H out-diffusion at the Mo(100) surface, 1.3 H atoms/nm², from its most stable site up to 2.15 Å deep to that on the surface, no tunneling by rev-vdW-DF2 + harmonic transition-state theory (remark: this method missed its lab check; rough, as the saddle is mainly a motion of other atoms) → common logarithm of the first-order rate constant (s⁻¹) at 200 °C 12.8, common logarithm of the first-order rate constant (s⁻¹) at 300 °C 12.9, common logarithm of the first-order rate constant (s⁻¹) at 400 °C 13.0
B out-diffusion at the Si/Ti-terminated TiSi(210) surface, axes b < c < a, 1.0 B atoms/nm², from its most stable site up to 2.15 Å deep to that on the surface by r2SCAN+rVV10 + harmonic transition-state theory on rescaled rev-vdW-DF2 geometries and vibrations (remark: not checked against measurements; run without spin, though it may be magnetic; a host atom moved far off its site; the saddle leads to a state with a displaced host atom) → common logarithm of the first-order rate constant (s⁻¹) at 200 °C -9.9, common logarithm of the first-order rate constant (s⁻¹) at 300 °C -5.9, common logarithm of the first-order rate constant (s⁻¹) at 400 °C -3.1
N out-diffusion at the Nb(110) surface, 1.6 N atoms/nm², from its most stable site up to 2.15 Å deep to that on the surface by RPBE + harmonic transition-state theory on rescaled rev-vdW-DF2 geometries and vibrations (remark: the same calculation in rev-vdW-DF2 missed its lab check) → common logarithm of the first-order rate constant (s⁻¹) at 200 °C 5.5, common logarithm of the first-order rate constant (s⁻¹) at 300 °C 6.8, common logarithm of the first-order rate constant (s⁻¹) at 400 °C 7.8
N out-diffusion at the Si/Ti-terminated Ti5Si3(0001) surface, 2.1 N atoms/nm², from its most stable site 2.15 to 4.3 Å deep to that up to 2.15 Å deep by RPBE + harmonic transition-state theory on rescaled rev-vdW-DF2 geometries and vibrations (remark: not checked against measurements) → common logarithm of the first-order rate constant (s⁻¹) at 200 °C -19.6, common logarithm of the first-order rate constant (s⁻¹) at 300 °C -13.9, common logarithm of the first-order rate constant (s⁻¹) at 400 °C -9.9